DFT results

Calculations on BaPd₂InSb in P4/nmm, tetragonal with r2SCAN+rVV10 yield an imaginary part of the dielectric constant due to interband transitions at 3 eV of 7.7 and an imaginary part of the dielectric constant due to interband transitions at 5 eV of 5.7.
Calculations on SrAuBi₂ in Cmcm, orthorhombic with r2SCAN+rVV10 yield an imaginary part of the dielectric constant due to interband transitions at 0.5 eV of 47, an imaginary part of the dielectric constant due to interband transitions at 0.75 eV of 38, an imaginary part of the dielectric constant due to interband transitions at 1 eV of 27, an imaginary part of the dielectric constant due to interband transitions at 1.25 eV of 29, an imaginary part of the dielectric constant due to interband transitions at 1.5 eV of 27 and an imaginary part of the dielectric constant due to interband transitions at 2 eV of 19.
Calculations on Ti₂WSi₂ in P4/mbm, tetragonal with DFT (r2SCAN) yield an imaginary part of the dielectric constant due to interband transitions at 0.5 eV of 68, an imaginary part of the dielectric constant due to interband transitions at 0.75 eV of 53, an imaginary part of the dielectric constant due to interband transitions at 1 eV of 39, an imaginary part of the dielectric constant due to interband transitions at 1.25 eV of 33, an imaginary part of the dielectric constant due to interband transitions at 1.5 eV of 25 and an imaginary part of the dielectric constant due to interband transitions at 2 eV of 19.
Calculations on Tb₃Au₃Ga₈ in Immm, orthorhombic with DFT (r2SCAN) yield an imaginary part of the dielectric constant due to interband transitions at 3 eV of 21 and an imaginary part of the dielectric constant due to interband transitions at 5 eV of 6.8.
With DFT (r2SCAN), we obtain for ScZr₆Co₂ in Immm, orthorhombic an imaginary part of the dielectric constant due to interband transitions at 0.5 eV of 94, an imaginary part of the dielectric constant due to interband transitions at 0.75 eV of 64, an imaginary part of the dielectric constant due to interband transitions at 1 eV of 48, an imaginary part of the dielectric constant due to interband transitions at 1.25 eV of 37, an imaginary part of the dielectric constant due to interband transitions at 1.5 eV of 31 and an imaginary part of the dielectric constant due to interband transitions at 2 eV of 22.
Calculations on La₂PdGa₃ in P6₃/mmc, hexagonal with DFT (r2SCAN) yield an imaginary part of the dielectric constant due to interband transitions at 3 eV of 13 and an imaginary part of the dielectric constant due to interband transitions at 5 eV of 9.1.
Calculations on Mg₆IrGa₂ in P6̄2m, hexagonal with DFT (r2SCAN) yield an imaginary part of the dielectric constant due to interband transitions at 0.5 eV of 80, an imaginary part of the dielectric constant due to interband transitions at 0.75 eV of 74, an imaginary part of the dielectric constant due to interband transitions at 1 eV of 60, an imaginary part of the dielectric constant due to interband transitions at 1.25 eV of 31, an imaginary part of the dielectric constant due to interband transitions at 1.5 eV of 28 and an imaginary part of the dielectric constant due to interband transitions at 2 eV of 26.
Calculations on NaAg₂Br₄ in Imma, orthorhombic with r2SCAN+rVV10 yield an imaginary part of the dielectric constant due to interband transitions at 3 eV of 0.43 and an imaginary part of the dielectric constant due to interband transitions at 5 eV of 2.8.
Calculations on ErTi₂Ga₄ in I4/mmm, tetragonal with DFT (r2SCAN) yield an imaginary part of the dielectric constant due to interband transitions at 3 eV of 13 and an imaginary part of the dielectric constant due to interband transitions at 5 eV of 13.
Calculations on Zr4InC2S in P-6m2 with DFT (r2SCAN) yield an imaginary part of the dielectric constant due to interband transitions at 0.5 eV of 41, an imaginary part of the dielectric constant due to interband transitions at 0.75 eV of 36, an imaginary part of the dielectric constant due to interband transitions at 1 eV of 36, an imaginary part of the dielectric constant due to interband transitions at 1.25 eV of 26, an imaginary part of the dielectric constant due to interband transitions at 1.5 eV of 18 and an imaginary part of the dielectric constant due to interband transitions at 2 eV of 16.
Calculations on Ti₄SiN₂ in Cmcm, orthorhombic with DFT (r2SCAN) yield an imaginary part of the dielectric constant due to interband transitions at 0.5 eV of 59, an imaginary part of the dielectric constant due to interband transitions at 0.75 eV of 53, an imaginary part of the dielectric constant due to interband transitions at 1 eV of 39, an imaginary part of the dielectric constant due to interband transitions at 1.25 eV of 32, an imaginary part of the dielectric constant due to interband transitions at 1.5 eV of 23 and an imaginary part of the dielectric constant due to interband transitions at 2 eV of 19.
With DFT (r2SCAN), we obtain for HfNi₂P₂ in P3̄m1, trigonal an imaginary part of the dielectric constant due to interband transitions at 0.5 eV of 71, an imaginary part of the dielectric constant due to interband transitions at 0.75 eV of 25, an imaginary part of the dielectric constant due to interband transitions at 1 eV of 16, an imaginary part of the dielectric constant due to interband transitions at 1.25 eV of 14, an imaginary part of the dielectric constant due to interband transitions at 1.5 eV of 12 and an imaginary part of the dielectric constant due to interband transitions at 2 eV of 13.